With r²SCAN, we obtain for Cu diffusing along the (101̄2)[12̄10] STGB of hcp Ru (remark: this method missed its lab check) a migration energy of the Cu–vacancy pair on Ru sites along [12̄10] of 2.30 eV, a migration energy of the Cu–vacancy pair on Ru sites along [101̄1̄] of 2.57 eV and an activation energy for migration of the Cu interstitial or interstitialcy along [12̄10] of 0.72 eV.